{"formula": "MgO4H2", "sg": "P-1", "xc": "r2SCAN meta-GGA", "formation energy per atom [eV per atom]": -1.04}
{"formula": "SrN2", "sg": "I4/mmm", "xc": "r2SCAN meta-GGA", "formation energy per atom [eV per atom]": -0.61}
{"formula": "Ba2YInSe2S3", "sg": "Cmc21", "xc": "DFT (PBE)", "magnetization M [μB/atom]": 0.00}
{"formula": "Li9V15O32", "sg": "P-1", "xc": "r2SCAN+U", "remark": "the magnetic order is undecided", "highest magnetic moment on any atom [Bohr magnetons]": 1.43, "net magnetization [T]": 0.25, "energy advantage of parallel spin alignment over the best alternative arrangement [meV per magnetic atom]": -2}
{"formula": "Ti5As6", "sg": "Cmc21", "xc": "r2SCAN meta-GGA", "formation energy per atom [eV per atom]": -0.93}
{"formula": "Li5AuAs2", "sg": "Pmma", "xc": "r2SCAN+rVV10", "V/N [Å^3/atom]": 16.2}
{"formula": "FeRh4Al3", "sg": "Im-3m", "xc": "DFT (PBE)", "highest magnetic moment on any atom [Bohr magnetons]": 3.10, "net magnetization [T]": 0.00, "unsigned degree of spin polarisation at EF [%]": 0.0, "energy advantage of parallel spin alignment over the best alternative arrangement [meV per magnetic atom]": -132}
{"formula": "N2S5O6", "sg": "P1", "xc": "r2SCAN+D4", "magnetization M [μB/atom]": 0.00}